Calculations on a Pb<sub>P</sub> center in wurtzite-derived Mg<sub>2</sub>PN<sub>3</sub> (1 in 8) with DFT-r2SCAN yield a unit-cell parameter a of 9.837 angstrom, a b lattice parameter of 5.679 angstrom, a c of 4.835 angstrom, a ⟨d⟩ from the doped site to its 4 NNs of 2.097 angstrom and a volume change per atom of 4.393 %.
With DFT-HSE06, we obtain for Ba<sub>2</sub>HgAsSb [#11] (remark: doubtful) a conduction-band effective mass of 0.46 m_0.
With DFT-r2SCAN, we obtain for an As<sub>Ge</sub> center (next to 4 Ir and 2 Pt) in Ir<sub>3</sub>PtGe<sub>4</sub> [#6] (1 in 16) a unit-cell parameter a of 5.569 angstrom, a b lattice parameter of 3.613 angstrom, a c of 6.275 angstrom, a ⟨d⟩ from the doped site to its 6 NNs of 2.541 angstrom and a volume change per atom of 0.117 %.
Calculations on Mg<sub>3</sub>Mn<sub>2</sub>SnBr<sub>18</sub> [#2] with DFT-r2SCAN yield a Mn–neighbour distance averaged over the 6 closest atoms of 2.477 angstrom.
With WC, we obtain for a neutral Sc<sub>Ir</sub> center in Sc<sub>2</sub>IrCu [#123] (32-atom cell) a near-Fermi-level density of states (DOS, window half-width ≈ 0.4 eV) of 0.745 states/eV per atom.
With BEEF-vdW, we obtain for Ga substituting for Cu in L10 AuCu [P4/mmm] (1 in 16) (remark: doubtful: it includes the strain energy of another functional's geometry) a substitution energy E<sub>sub</sub> of -0.2 eV.
Calculations on a neutral Mg-on-Zn antisite (site 1 of 2) in Mg3Zn4O7 [C2/m] (42-atom cell, from the pure elements) with PBEsol+D3(BJ) (remark: doubtful: it includes the strain energy of another functional's geometry) yield an E<sub>f</sub> of -3.0 eV.
With DFT-PBEsol, we obtain for the (010) surface of InGaPSb [Cm] (8.5 Å film) a calculated band gap of 0.9 eV.
Calculations on a neutral V<sub>O</sub> center (next to 1 Sc and 1 Ti) in Ba<sub>3</sub>ScTi<sub>2</sub>O<sub>9</sub> [#164] (30-atom cell) with DFT-r2SCAN yield a maximum site-projected spin moment of 0.000 μ_B.
Calculations on La5GdPtMg2 [Amm2] with r2SCAN+SOC yield a near-Fermi-level density of states (DOS, window half-width ≈ 0.4 eV) of 1.006 states/eV per atom, a maximum site-projected spin moment of 7.126 μ_B and a maximum absolute site-resolved orbital moment m<sub>orb</sub> of 0.032 μ_B.
With DFT-PBEsol, we obtain for a neutral Ga vacancy (next to 3 Ag and 9 Ga) in AgGa3Al [P63mc] (40-atom cell) a near-Fermi-level density of states (DOS, window half-width ≈ 0.4 eV) of 0.351 states/eV per atom.
Calculations on a neutral Te<sub>Cd</sub> center (site 4 of 4) in MgCd<sub>4</sub>Se<sub>2</sub>Te<sub>3</sub> [#8] (30-atom cell) with DD-r2SCANH yield a calculated largest eigenvalue gap in the neighborhood of the Fermi level of 1.672 eV and a calculated electronic gap between occupied and empty levels of 1.672 eV.
Calculations on Ag<sub>2</sub>Te<sub>2</sub>Se [#12] with MACE-MPA-0 (machine-learned potential) yield a frequency of the lowest Γ-point optical mode (negative values denote imaginary frequencies) of -34.08 cm⁻¹.
Calculations on a (11-20)-cut slab of ScVB<sub>4</sub> (about 8 Å thick, with Ti for the outermost Sc) with DFT-HSE06 yield a near-Fermi-level density of states (DOS, window half-width ≈ 0.2 eV) of 0.297 states/eV per atom.
With PET-MAD-S 1.6 (machine-learned potential), we obtain for a Pd<sub>Ir</sub> center in CaZrIr<sub>4</sub>Si<sub>4</sub> [#123] (1 in 12) a substitution energy E<sub>sub</sub> of 0.7 eV.
Calculations on As substituting for S in KInS [Cmcm] (1 in 12) with MACE-MPA-0+D3(BJ) (machine-learned potential) yield a substitution energy E<sub>sub</sub> of 2.1 eV.